{"compound": "the gas-phase dissociative ionization e⁻ + CuBr2 → CuBr⁺ + Br + 2 e⁻", "method": "B2GP-PLYP-D3(BJ)//ωB97X-D3(BJ)", "remark": "not checked against measurements; the double hybrid and the other functionals disagree", "thermodynamic threshold (T = 0 K) [eV]": 10.85}
{"compound": "gas-phase dissociative ionization e⁻ + LaMe → La⁺ + CH3 + 2 e⁻", "method": "r²SCAN-D4//ωB97X-D3(BJ)", "remark": "not checked against measurements; an atom's spin-orbit lowering may be too small", "thermodynamic threshold (T = 0 K) [eV]": 8.00}
{"compound": "dissociative electron ionisation of an isolated HfF(OH)3 molecule giving neutral Hf(OH)3, F⁺ and 2 outgoing electrons", "method": "PBE0-D3(BJ)//ωB97X-D3(BJ)", "remark": "not checked against measurements", "thermodynamic threshold (T = 0 K) [eV]": 24.19}
{"compound": "the gas-phase ion-pair formation e⁻ + SnMe3(OiPr) → SnMe2(OiPr)⁺ + CH3⁻ + e⁻", "method": "r²SCAN-D4//ωB97X-D3(BJ)", "remark": "not checked against measurements", "thermodynamic threshold (T = 0 K) [eV]": 9.21}
{"compound": "gas-phase ion-pair formation e⁻ + Ta(OEt)3 → Ta(OEt)2⁺ + OEt⁻ + e⁻", "method": "B2GP-PLYP-D3(BJ)//ωB97X-D3(BJ)", "remark": "not checked against measurements; a ground state's spin is unsure", "thermodynamic threshold (T = 0 K) [eV]": 9.75}
{"compound": "gas-phase dissociative electron attachment e⁻ + CH2OMe → CH3OCH + H⁻", "system": "parent molecule: methoxymethyl radical", "method": "ωB97M-V//ωB97X-D3(BJ)", "remark": "not checked against measurements", "thermodynamic threshold (T = 0 K) [eV]": 2.62}
{"compound": "the gas-phase dissociative ionization e⁻ + TiEtCl2 → TiCl2 + C2H5⁺ + 2 e⁻", "method": "PBE0-D3(BJ)//ωB97X-D3(BJ)", "remark": "not checked against measurements", "thermodynamic threshold (T = 0 K) [eV]": 10.49}
{"compound": "gas-phase dissociative electron attachment e⁻ + TiMeF2 → TiF2⁻ + CH3", "method": "ωB97M-V//ωB97X-D3(BJ)", "remark": "not checked against measurements", "thermodynamic threshold (T = 0 K) [eV]": 1.70}
{"compound": "dissociative electron ionisation of an isolated Si(SiH3)F molecule giving neutral Si(SiH3), F⁺ and 2 outgoing electrons", "method": "CCSD(T)//ωB97X-D3(BJ)", "remark": "not checked against measurements", "thermodynamic threshold (T = 0 K) [eV]": 23.29}
{"compound": "polar dissociation of an isolated AlH2(SiH3) molecule to AlH2⁺ and SiH3⁻ by electron impact", "method": "CCSD(T)//ωB97X-D3(BJ)", "remark": "not checked against measurements", "thermodynamic threshold (T = 0 K) [eV]": 8.70}
{"compound": "gas-phase dissociative ionization e⁻ + iBu → C3H6⁺ + CH3 + 2 e⁻", "system": "parent molecule: isobutyl radical", "method": "PBE0-D3(BJ)//ωB97X-D3(BJ)", "remark": "not checked against measurements", "thermodynamic threshold (T = 0 K) [eV]": 10.43}
{"compound": "gas-phase dissociative electron attachment e⁻ + MgH(OMe) → Mg(OMe) + H⁻", "method": "r²SCAN-D4//ωB97X-D3(BJ)", "remark": "not checked against measurements", "thermodynamic threshold (T = 0 K) [eV]": 2.15}
{"compound": "dissociative attachment of a free electron to VI4 (gas phase, products VI3⁻ and I)", "method": "PBE0-D3(BJ)//ωB97X-D3(BJ)", "remark": "not checked against measurements", "thermodynamic threshold (T = 0 K) [eV]": -1.57}
{"compound": "the gas-phase ion-pair formation e⁻ + Mo(NtBu)H → Mo(NtBu)⁺ + H⁻ + e⁻", "method": "PBE0-D3(BJ)//ωB97X-D3(BJ)", "remark": "not checked against measurements", "thermodynamic threshold (T = 0 K) [eV]": 8.25}
{"compound": "dissociative attachment of a free electron to IrCl2(NH2) (gas phase, products IrCl(NH2)⁻ and Cl)", "method": "B2GP-PLYP-D3(BJ)//ωB97X-D3(BJ)", "remark": "not checked against measurements", "thermodynamic threshold (T = 0 K) [eV]": 1.05}
{"compound": "the gas-phase dissociative ionization e⁻ + HfMeF → HfF⁺ + CH3 + 2 e⁻", "method": "r²SCAN-D4//ωB97X-D3(BJ)", "remark": "not checked against measurements; the spin-orbit correction may lower a closed shell slightly too much", "thermodynamic threshold (T = 0 K) [eV]": 9.96}